baddeleyite-type hafnia, Fe interstitial defect (Feᵢ), charge +2, spin 2, about Ci symmetry, nucleus: O with 4 Hf at 2.17 to 2.28 Å, 2.57 Å from the atom with the most spin, mean of 2 alike / PBEsol on HSE06 geometries (remark: the sign means little, as η is near 1) / eQV_zz/h at the ¹⁷O nucleus: 1.40 MHz
alpha-quartz silicon dioxide, Y-for-Si substitution (Y_{Si}), charge +1, spin 1, about C1 symmetry, nucleus: O with 1 Si at 1.66 Å, with the most spin / r²SCAN on HSE06 geometries (remark: a lower, rearranged state exists) / eQV_zz/h at the ¹⁷O nucleus: -14.4 MHz / net spin within the atom's Voronoi cell: 0.932 electrons